Calculated properties

* hydrogen interstitial defect in amorphous In-Sn-Zn oxide of metal composition In:Sn:Zn = 3:1:2, mean over samples: r²SCAN + transition-state theory (remark: a learned potential made the glass; the activation energy is too high, to judge by measurements on In-Ga-Zn oxides) effective activation energy of defect diffusion, charge state +1, 100 to 400 °C 1.08 eV